{"formula": "KCdZn₂B₂O₆F", "sg": "P3̄1c", "xc": "r2SCAN", "maximum polar-mode LO frequency ωLO [cm-1]": 1356}
{"formula": "perovskite-type Ta₂CuO₆", "sg": "Pmmm", "xc": "r2SCAN and HSE06", "maximum polar-mode LO frequency ωLO [cm-1]": 941}